Calculated properties

Formula	Space group	System	Functional	Remark	Result
InAlPAs	Pmm2	+1.5% strain along [001], no Poisson relaxation	r2SCAN	-	lowest zone-centre optic mode frequency (negative when imaginary) 51.17 cm^-1
Sc2Se3	R-3m	-	PET-OMat-S+D3(BJ) (machine-learned potential)	-	bulk modulus B 39 GPa
MgAl2GeN4	I-42m	-	PET-MAD-S 1.6 (machine-learned potential)	-	formation enthalpy -1.19 eV atom⁻¹
TaMoCo2	Cmmm	-	LDA	-	calculated band gap 0.00 eV
Pt3SSe2Te3	P3m1	+3% strain along [1-100], no Poisson relaxation	MS1	-	density of states N(E) averaged over approximately EF ± 0.2 eV 0.304 states/eV per atom
RbAlPH	P63mc	-	optPBE-vdW	-	electron effective mass 0.46 mₑ
Hf2MnN	Cmcm	-	mBEEF	-	total magnetic moment per atom 0.92 μB per atom
CaYPt2	P4/mmm	+1.5% [001] uniaxial strain	PBEsol	doubtful	mean magnitude of the group velocity on the Fermi surface 6.739 10⁵ m/s
CaHgC4N4S4	I-4	-	r2SCAN	-	density ρ 2.777 g/cc; mean NN distance 1.491 Å; unit-cell parameter a 11.89 Å; average nearest-neighbor distance at the 4-coordinate Ca site 2.357 Å
Ti4O	Pm-3m	-	HSE06	-	polycrystalline Poisson's ratio ν (Hill average) 0.243; polycrystalline longitudinal sound velocity 7.985 km s⁻¹; isotropic aggregate VS 4.651 km s⁻¹; Debye temperature (elastic) 635.8 K
RbPbIrH6	P3m1	lattice parameters set to CsPbIrH6 values	PBEsol	without LO-TO splitting	maximum zone-center phonon frequency (no LO-TO splitting) 2011 cm^-1
TlInSeCl6	I-4	-0.8% [001] uniaxial strain	r2SCAN	-	unit-cell parameter a 7.030 Å; cell length c 9.835 Å; density ρ 4.174 g/cc; mean NN distance 2.651 Å; minimum first-shell distance around Tl 3.486 Å; maximum distance from Tl to its first-shell neighbors 3.515 Å
Y3ZnCd2In6	C2/m	-	HSE06	-	formation enthalpy -0.48 eV atom⁻¹
Cs2SeF2Cl4	I4/mmm	+1.5% [110] uniaxial strain	r2SCAN	-	static relative permittivity 7.1
RhIr7	Fm-3m	-	r2SCAN	-	density ρ 21.27 g/cc; mean NN distance 2.714 Å; unit-cell parameter a 7.677 Å; average nearest-neighbor distance at the 12-coordinate Rh site 2.714 Å
rhombohedral GdOF	-	-	r²SCANh	doubtful: the step to a band edge, which was taken from another method's bands, may not hold here	calculated band gap 6.01 eV